Si on Hf's site next to W on Hf's site in HfZrO4 (Pc) (polar orthorhombic phase, Hf and Zr in alternate (001) planes, charge +1, spin 1/2, about C1 symmetry, nucleus: Zr with 7 O at 2.05 to 2.26 Å, 3.38 Å from the atom with the most spin) was studied in PBEsol on HSE06 geometries, where its net spin on the atom (in its Voronoi cell) equals 0.010 electrons.

Interstitial Co in diamond cubic Si (Fd-3m) (charge 0, spin 1/2, about D3d symmetry, nucleus: Si with 4 Si at 2.33 to 2.36 Å, 4.49 Å from the atom with the most spin, mean of 6 alike) was studied in PBEsol on HSE06 geometries (remark: not HSE06's ground state; another electronic state than HSE06's; not a gapped ground state in this method), where its net spin on the atom (in its Voronoi cell) equals 0.007 electrons.

Within PBEsol on HSE06 geometries, Liᵢ–Y_Hf in monoclinic hafnium(IV) oxide (charge -1, spin 1/2, about C1 symmetry, nucleus: Hf with 7 O at 2.05 to 2.23 Å, 3.31 Å from the atom with the most spin) (remark: this charge is never the stable one) is found to have a net spin on the atom (in its Voronoi cell) of 0.037 electrons.

Within r²SCAN on HSE06 geometries, the Pt_Si defect in 3C-carborundum (F4̄3m) (3C polytype, charge -1, spin 3/2, about Td symmetry, nucleus: C with 4 Si at 1.88 to 1.89 Å, 5.66 Å from the atom with the most spin, mean of 4 alike) is found to have a net spin on the atom (in its Voronoi cell) of 0.002 electrons.

Within HSE06, Al on Y's site next to N on O's site in cubic Y2O3 (Ia-3) (charge +2, spin 1/2, on the Y site with 6 O at a mean 2.28 Å, about C1 symmetry, nucleus: Y with 6 O at 2.19 to 2.44 Å, 3.35 Å from the atom with the most spin) is found to have a net spin on the atom (in its Voronoi cell) of 0.006 electrons, a net s spin on the atom (in its PAW sphere) of 0.001 electrons, a net p spin on the atom (in its PAW sphere) of 0.004 electrons, a net d spin on the atom (in its PAW sphere) of 0.005 electrons and a net f spin on the atom (in its PAW sphere) of 0.001 electrons.

Zr_Si–Sn_Si in α-quartz silicon(IV) oxide (charge +1, spin 1/2, about C1 symmetry, nucleus: Si with 4 O at 1.59 to 1.63 Å, 3.71 Å from the atom with the most spin) was studied in HSE06, where its net spin on the atom (in its Voronoi cell) equals 0.000 electrons.

Within PBEsol on HSE06 geometries, Pd on Si's site in zinc-blende SiGe (F-43m) (an ordered alloy, charge +1, spin 1/2, about C3v symmetry, nucleus: Ge with 3 Si at 2.39 to 2.42 Å and 1 Pd at 2.45 Å, 4.06 Å from the atom with the most spin, mean of 3 alike) (remark: sensitive to the k-mesh) is found to have a net spin on the atom (in its Voronoi cell) of 0.033 electrons.

Vac_Al–Zr_Al in wurtzite aluminium nitride (P6₃mc) (charge 0, spin 1, about Cs symmetry, nucleus: Zr with 5 N at 1.95 to 2.57 Å, part of the defect, 4.27 Å from the atom with the most spin) was studied in r²SCAN on HSE06 geometries, where its net spin on the atom (in its Voronoi cell) equals 0.006 electrons.

Fᵢ–F_O in baddeleyite (zirconium(IV) oxide) (charge -1, spin 1/2, on the O site with 3 Zr at a mean 2.09 Å, about C1 symmetry, nucleus: Zr with 7 O at 2.07 to 2.32 Å, 3.37 Å from the atom with the most spin) was studied in PBEsol on HSE06 geometries, where its net spin on the atom (in its Voronoi cell) equals 0.093 electrons.

The Sc_Sn defect in rutile tin(IV) oxide (charge 0, spin 1/2, about Cs symmetry, nucleus: Sc with 6 O at 2.02 to 2.26 Å, part of the defect, 2.26 Å from the atom with the most spin) was studied in r²SCAN on HSE06 geometries, where its net spin on the atom (in its Voronoi cell) equals -0.011 electrons.

Si_N–Hf_Si in beta-trisilicon tetranitride (charge 0, spin 1/2, on the N site with 3 Si at a mean 1.74 Å, about C1 symmetry, nucleus: Hf with 4 N at 2.02 to 2.83 Å, part of the defect, 2.68 Å from the atom with the most spin) was studied in r²SCAN on HSE06 geometries, where its net spin on the atom (in its Voronoi cell) equals 0.198 electrons.

Vac_Ga–N_P in zinc-blende gallium monophosphide (charge -1, spin 1, about C3v symmetry, nucleus: P with 4 Ga at 2.36 to 2.39 Å, 3.93 Å from the atom with the most spin, mean of 6 alike) was studied in PBEsol on HSE06 geometries, where its net spin on the atom (in its Voronoi cell) equals 0.042 electrons.